Computed values

Within DD-PBE0 on HSE06 geometries, a defect pair of Mg substituting for Al and Si substituting for Al in AlN (charge +1, spin 1/2, about C1 symmetry, nucleus: Al with 4 N at 1.86 to 1.91 Å, 1.91 Å from the atom with the most spin) (remark: the isotropic part lacks core polarization) is found to have a ²⁷Al isotropic hyperfine coupling constant of -26.0 MHz and a ²⁷Al dipolar hyperfine coupling b (A_∥ = a_iso + 2b) of 1.01 MHz. Be substituting for Al in corundum (Al2O3) (charge 0, spin 1/2, about C1 symmetry, nucleus: Al with 6 O at 1.86 to 2.00 Å, 2.0 Å from the atom with the most spin) was studied in HSE06 hybrid DFT (remark: the isotropic part lacks core polarization), where its ²⁷Al isotropic hyperfine coupling constant equals -11.4 MHz and its ²⁷Al dipolar hyperfine coupling b (A_∥ = a_iso + 2b) equals 0.92 MHz.